DFT results

## zinc-blende AlAs in F-43m, -0.75% biaxial strain in the (110) plane
GGA-PBEsol results
compression modulus: 75 GPa
expt.: unstrained AlAs (zincblende, F-43m): bulk modulus = 77 GPa

## Ga2AlP3 in P3m1
PET-MAD-S 1.6 (machine-learned potential) results
formation energy: -0.59 eV/atom

## Os in P63/mmc, at 3 GPa
r²SCAN results
DOS near E_F (about ±0.2 eV): 0.573 states/eV per atom
⟨v_F⟩: 8.228 10⁵ m/s

## AlB2-type YB2, +2% uniaxial strain along [11-20], other dimensions held
DFT-LDA results
DOS near E_F (about ±0.2 eV): 0.332 states/eV per atom
⟨v_F⟩: 5.902 10⁵ m/s
ΔE vs. the undeformed cell: 5.520 meV atom⁻¹
uniaxial tensile stress (negative in compression): 7.458 GPa